First-principles data

According to r2SCAN+rVV10//rev-vdW-DF2, the reaction CHCHC* → CCHC* + H* on Al-terminated Al3Ti(110) (remark: the same calculation in rev-vdW-DF2 missed its lab check) has an activation barrier from the adsorbed reactant of 1.17 eV.
According to rev-vdW-DF2, the elementary step AlH3* + * → AlH2* + H* on W(110) (remark: this method missed its lab check) has an activation barrier from the adsorbed reactant of 0.03 eV and an energy of the transition state relative to the gas-phase reactant of -3.46 eV.
At the r2SCAN+rVV10//rev-vdW-DF2 level, the reaction Al(acac)(CH3)2* → Al(acac)(CH3)* + CH3* on Rh(211) (acac: acetylacetonate) (remark: the same calculation in rev-vdW-DF2 missed its lab check; an earlier saddle may be higher; the slab's lower magnetic state isn't used) shows an activation barrier from the adsorbed reactant of 0.02 eV and an energy of the transition state relative to the gas-phase reactant of -2.82 eV.
At the r2SCAN+rVV10//rev-vdW-DF2 level, the reaction CN* → C* + N* on Mo/Si-terminated tetragonal MoSi2(110) (remark: the same calculation in rev-vdW-DF2 missed its lab check) shows an activation barrier from the adsorbed reactant of 1.53 eV.
According to RPBE//rev-vdW-DF2, the elementary step CCO* + * → C2* + O* on Ru(0001) has an activation barrier from the adsorbed reactant of 2.32 eV.
At the optB88-vdW//rev-vdW-DF2 level, the reaction Mo((CH3)3CN)2(N(CH3)2)2* → Mo((CH3)3CN)2(N(CH3)2)* + N(CH3)2* on Mo(110) precovered with 4.6 H per nm² (periodic surface cell of 1.75 square nanometres) (remark: the same calculation in rev-vdW-DF2 missed its lab check on clean surfaces' barriers) shows an activation barrier from the adsorbed reactant of 0.65 eV, an energy of the transition state relative to the gas-phase reactant of -3.96 eV and an energy of the transition state less that on the clean surface, both relative to the gas of 0.05 eV.
At the r2SCAN+rVV10//rev-vdW-DF2 level, the elementary step CH2CHCHCH2* + * → CH2CHCCH2* + H* on Ir(111) (remark: the same calculation in rev-vdW-DF2 missed its lab check) shows an activation barrier from the adsorbed reactant of 0.21 eV and an energy of the transition state relative to the gas-phase reactant of -2.62 eV.
According to optB88-vdW//rev-vdW-DF2, Al(N(CH3)3) dissociation to Al + N(CH3)3 (all species adsorbed on Cu(111)) (remark: the same calculation in rev-vdW-DF2 missed its lab check) has an activation barrier from the adsorbed reactant of 0.76 eV.